Calculated properties

Within PBEsol, Ir$_{3}$Mg$_{2}$Te$_{6}$ (P-31m) is found to have an enthalpy of formation of -0.3 eV/atom.